{"formula": "InAlAsP", "sg": "Pmm2", "xc": "DFT (PBE)", "min. optical phonon freq. at Γ (imag. as negative) [cm⁻¹]": 79.51}
{"formula": "Cd₂SSe", "sg": "P4/mmm, no. 123", "case": "-1.6% uniaxial strain along [001]", "xc": "r²SCAN+D4", "atomic volume [A^3/atom]": 21.2}
{"formula": "HfZrN₂Br₂", "case": "2D sheet, +3% uniaxial strain in its plane, at right angles to a shortest lattice vector", "xc": "DFT-LDA", "CBM depth below vacuum [eV]": 4.70}
{"formula": "zirconium platinum sulfide ZrPtS₄", "sg": "P2/m, no. 10", "case": "-1% uniaxial strain along [010]", "xc": "PET-OMAD-S+D3(BJ) (machine-learned potential)", "energy difference ΔE with respect to the unstrained lattice [meV/atom]": 0.727, "uniaxial stress (+ tensile, − compressive) [GPa]": -1.327}
{"formula": "SnGe6SeTe6", "sg": "Cm", "case": "+1.5% uniaxial strain along [100]", "xc": "DFT (PBE)", "hole eff. mass (directional harmonic avg.) [m₀]": 0.222}
{"formula": "Ti₂Cl₃Br₃", "case": "2D sheet, +2% biaxial strain in its plane", "xc": "PW91", "max. atomic spin moment m_s [μ_B]": 0.805}
{"formula": "Cu₃Al intermetallic", "sg": "Pmmn, no. 59", "case": "+1% biaxial strain in the (010) plane, other dimensions held", "xc": "DFT (PBE)", "near-Fermi-level density of states (DOS, window half-width ≈ 0.2 eV) [states/eV per atom]": 0.335, "energy difference ΔE with respect to the unstrained lattice [meV/atom]": 1.973, "⟨σ_∥⟩ (tension positive) [GPa]": 2.898}
{"formula": "calcium lead niobium oxide CaPbNb₂O₆", "sg": "P4mm, no. 99", "xc": "DFT (PBEsol)", "formation enthalpy [eV atom⁻¹]": -2.49}
{"formula": "mercury cadmium telluride Hg₂CdTe₃", "sg": "C2, no. 5", "case": "-1.2% biaxial strain in the (001) plane", "xc": "DFT (PBE)", "calculated direct band gap [eV]": 0.762}
{"formula": "scandium tantalum oxide ScTaO₄", "sg": "I4̄m2, no. 119", "xc": "GW (G0W0@PBEsol)", "calculated bandgap energy [eV]": 4.24}
{"formula": "rutile ZnF₂", "sg": "P4₂/mnm, no. 136", "case": "+3% uniaxial strain along [001], other dimensions held", "xc": "DFT (PBE)", "mean nearest-neighbour distance [Å]": 2.066, "shortest bond length from F to its first coordination sphere [Å]": 2.066, "longest F bond length in the first coordination shell [Å]": 2.105}
{"formula": "RuCo₅ intermetallic", "sg": "P2/m, no. 10", "case": "-1% uniaxial strain along [010]", "xc": "DFT (PBE)", "longest Co bond length in the first coordination shell [Å]": 2.575, "mean transverse normal strain [%]": 0.302}